A15 Mo3Ge, gap: HSE06 / PBEsol, with independent particles / film thickness required to reach an optical density of 3 at 193 nm 36 nm / 193 nm refractive index (RI) of the film 1.89 / film extinction coefficient at 193 nm 2.93
lithium beryllium silicate (Li2BeSiO4) (I-4), (112) surface / r²SCAN / E_surf 1.30 J/m^2